Computed values

tetragonal IrTi2 (I4/mmm), (100) face, 6.1-Å-thick slab by PBEsol => work function 3.85 eV
trigonal ordered TaW4.5Mo0.5 (P-3m1), (10-10) face, 7.8-Å-thick slab by r2SCAN => work function 4.26 eV
tetragonal RhTi2 (I4/mmm), (001) face, 19.4-Å-thick slab by HSE06 => work function 4.41 eV
orthorhombic AlMo5Nb6 (Immm), (001) face, 6.8-Å-thick slab by r2SCAN => work function 4.86 eV